Calculated properties

Within DD-PBE0 on HSE06 geometries, B on Si's site next to F on O's site in alpha-quartz SiO2 (P3221) (charge -1, spin 1/2, about C1 symmetry, nucleus: F with 1 B at 1.48 Å, part of the defect, 2.1 Å from the atom with the most spin) (remark: this charge is never the stable one) is found to have an isotropic ¹⁹F hyperfine coupling a of 1048 MHz, an axial ¹⁹F hyperfine coupling b (A∥ = a + 2b) of 119 MHz and a net spin on the atom (in its Voronoi cell) of 0.106 electrons.